RbNaS (space group P4/nmm, tetragonal) was studied in HSE06, where its density equals 2.779 g/cm³, its mean distance to the nearest neighbour equals 3.005 Å, its lattice constant a equals 4.704 Å, its lattice constant c equals 7.588 Å and its mean distance from the Rb site to its 9 nearest neighbours equals 3.508 Å. In experiments on RbNaS (P4/nmm), a = 4.711, c = 7.56 Å (anti-PbFCl).

Within LDA, W2Mo2Si5Ge3 (space group I4mm, tetragonal) (remark: doubtful: it includes the strain energy of another functional's geometry) is found to have a formation energy of -0.34 eV per atom.

zinc-blende MgSe was studied in PBEsol, where its static dielectric constant equals 7.2.

Nb3V (space group Cmcm) was studied in HSE06, where its density of states within about 0.2 eV of the Fermi level equals 1.227 states/eV per atom.

Within LAK, Co2HfGa (space group P4/mmm, tetragonal) (-3% (001) biaxial strain) is found to have a density of states within about 0.2 eV of the Fermi level of 0.455 states/eV per atom and a mean Fermi velocity of 3.957 10⁵ m/s.

TaVIr6Al4 (space group I4/mmm, tetragonal) (uniaxial strain ε = +1.2% along [001]) was studied in r²SCAN, where its volume equals 13.9 Å³ per atom.

Within r²SCAN, Co5Al4Sn (space group P4/mmm) is found to have a density of states within about 0.2 eV of the Fermi level of 0.431 states/eV per atom, a shear modulus (Hill average) of 104.1 GPa, a Young's modulus (Hill average) of 264.1 GPa, an elastic constant C11 of 341.9 GPa, an elastic constant C12 of 100.2 GPa and an elastic constant C13 of 132.2 GPa.

Within MACE-MPA-0 (machine-learned potential), BaSrCrTaO6 (space group F-43m) (at 8 GPa) (remark: not the ground state; without LO-TO splitting) is found to have a highest zone-center phonon frequency of 845 cm⁻¹.

BaCa3Te4 (space group P4/mmm) was studied in HSE06 (remark: without LO-TO splitting), where its highest zone-center phonon frequency equals 196 cm⁻¹.

Within MACE-MPA-0 (machine-learned potential), Rb2MgGeTe4 (space group I-42m) (-1.6% biaxial strain in the (100) plane) is found to have a volume of 37.0 Å³ per atom.

CaYPt2 (space group P4/mmm, tetragonal) (+1.5% strain along [001], no Poisson relaxation) was studied in rSCAN (remark: doubtful), where its mean Fermi velocity equals 6.888 10⁵ m/s.

Within PET-OMat-S (machine-learned potential), MgHg2Se2Te (space group Cmc21, orthorhombic) is found to have a lowest optical phonon at the zone centre (negative if imaginary) of 11.46 cm⁻¹, a mean lattice thermal conductivity at 300 K of 0.481 W/(m K) and a mean lattice thermal conductivity at 300 K with a single isotope of each element of 0.485 W/(m K).